Computed values

- a-SiO2 slab with 4.1 surface OH per nm², reaction C4H10O3P* + H* → BuPO3H2 at a full inhibitor layer of butylphosphonic acid (bound by BuPO3H2 + OH* → PC4H10O3* + H2O; 3.4 per nm²), cell footprint 1.45 nm²: r2SCAN+rVV10 (remark: this method missed its lab check on layers' densities and losses; one patch of a glass that a learned potential made; other bonds change too; the slab has a lower form) ΔE_r (products adsorbed on the surface) 0.99 eV, reaction energy after desorption of the gaseous product 3.76 eV, energy of desorption of the volatile product 2.77 eV
- Ru(0001) surface, no adsorbates or surface termination groups, reaction RuCp2 → Ru(C5H5)* + C5H5* (dissociative adsorption), cell cross-section 1.01 nm² parallel to the surface: r2SCAN+rVV10 (remark: not checked against measurements) overall reaction energy, from the separated reactants to the product -3.38 eV, product energy referenced to the separated reactants, at the energetically preferred site found -3.62 eV
- bare (110) face of molybdenum, reaction MoO2Cl2 → MoO2Cl2* (between the inhibitors) at a full inhibitor layer of 1-hexyne (bound by BuCCH → C6H9* + ½ H2; 5.9 per nm²), less one molecule per cell,, cell footprint 1.54 nm²: rev-vdW-DF2//r2SCAN+rVV10 (remark: not checked against measurements) energy change of reaction from isolated reactants to adsorbed products -2.26 eV
- the reaction C6H6* + O* → cyclo[CCHCHCHCHCH]* + OH* on Rh(111): RPBE//rev-vdW-DF2 (remark: not checked against measurements) Δ_rE for separately adsorbed species 1.00 eV